Calculated properties

r²SCAN+rVV10 with HSE06 band edges predicts that the trigonal SiTe2 (0001)/hexagonal BN (0001) interface (remark: this method failed a lab check: a barrier's change between two metals on one substrate) has an n-type Schottky barrier height of 3.79 eV and a p-type Schottky barrier height of 1.72 eV.
r²SCAN+rVV10 with HSE06 band edges gives the fcc Pd (100)/cubic Si (100) interface (remark: this method failed a lab check: a barrier's change between two metals on one substrate) an n-type Schottky barrier height of 0.686 eV and a p-type Schottky barrier height of 0.430 eV. When Pd on Si is measured, the Schottky barrier for electrons is 0.8 eV (300 K, n-type; average where reported values spread) and the Schottky barrier for holes is 0.488 eV (p-type, I-V).
r²SCAN with HSE06 band edges gives a film of MoN on CdSe (10-10) (remark: this method failed a lab check: a barrier's change between two contacts on one III–V crystal; this method failed a lab check: a barrier's change between two nitrides or other such compounds on Si or Ge) an n-type Schottky barrier height of 0.113 eV and a p-type Schottky barrier height of 1.30 eV.
r²SCAN+rVV10 with HSE06 band edges gives the tetragonal BaNb7O9 (001)/cubic BaZrO3 (100) interface (remark: this method failed a lab check: a barrier's change between two metals on one substrate) an n-type Schottky barrier height of 1.31 eV and a p-type Schottky barrier height of 3.36 eV.
r²SCAN+rVV10 with HSE06 band edges predicts that the orthorhombic CaTi2O4 (001)/cubic BAs (100) interface (remark: this method failed a lab check: a barrier's change between two metals on one substrate) has an n-type Schottky barrier height of 1.57 eV and a p-type Schottky barrier height of 0.184 eV.
r²SCAN+rVV10 with HSE06 band edges gives the anti-ThCr2Si2-type Gd2BiO2 (101)/orthorhombic AlGaN2 (100) [wurtzite (11-20)] interface (remark: this method failed a lab check: a barrier's change between two metals on one substrate; 4f levels left out) an n-type Schottky barrier height of 1.21 eV and a p-type Schottky barrier height of 3.18 eV.
r²SCAN+rVV10 with HSE06 band edges gives the V (110)/HfO2 (001) (baddeleyite structure) interface an n-type Schottky barrier height of 1.48 eV.
r²SCAN+rVV10 with HSE06 band edges predicts that the cubic NbC (100)/rhombohedral RbSmSe2 (10-14) interface (remark: this method failed a lab check: a barrier's change between two metals on one substrate; 4f levels left out) has an n-type Schottky barrier height of 0.786 eV and a p-type Schottky barrier height of 1.73 eV.
r²SCAN+rVV10 with HSE06 band edges predicts that the Pt (001)/Zr-terminated CaZrO3 (010) (orthorhombic perovskite structure) interface has an n-type Schottky barrier height of 3.00 eV.
r²SCAN+rVV10 with HSE06 band edges predicts that the fcc Au (100)/tetragonal Ba3In2O6 (001) interface (remark: this method failed a lab check: a barrier's change between two metals on one substrate) has an n-type Schottky barrier height of 0.102 eV and a p-type Schottky barrier height of 2.01 eV.
r²SCAN+rVV10 with HSE06 band edges gives the orthorhombic Zr3AlN (010)/cubic RuSi (110) interface (remark: this method failed a lab check: a barrier's change between two metals on one substrate) an n-type Schottky barrier height of 0.439 eV and a p-type Schottky barrier height of 0.257 eV.
r²SCAN+rVV10 with HSE06 band edges predicts that Fm-3m Au(110) on P31c Ge3N4(10-10) (remark: this method failed a lab check: a barrier's change between two metals on one substrate) has an n-type Schottky barrier height of 2.66 eV and a p-type Schottky barrier height of 1.16 eV.
r²SCAN+rVV10 with HSE06 band edges predicts that the rhombohedral Bi (01-12)/hexagonal AlN (10-10) interface (remark: this method failed a lab check: a barrier's change between two metals on one substrate) has an n-type Schottky barrier height of 3.10 eV and a p-type Schottky barrier height of 2.55 eV.
r²SCAN+rVV10 with HSE06 band edges predicts that P42/mnm RuO2(100) on P63/mmc CuScO2(10-10) (remark: this method failed a lab check: a barrier's change between two metals on one substrate) has an n-type Schottky barrier height of 2.78 eV and a p-type Schottky barrier height of 0.871 eV.
r²SCAN+rVV10 with HSE06 band edges predicts that monolayer antimonene on Zn(10-10) (remark: this method failed a lab check: a barrier's change between two contacts, against spectra) has an n-type Schottky barrier height of 0.772 eV and a p-type Schottky barrier height of 0.698 eV.
r²SCAN+rVV10 with HSE06 band edges gives the hexagonal Nb3Se4 (10-10)/tetragonal SnO2 (110) interface (remark: this method failed a lab check: a barrier's change between two metals on one substrate) an n-type Schottky barrier height of -0.275 eV and a p-type Schottky barrier height of 3.13 eV.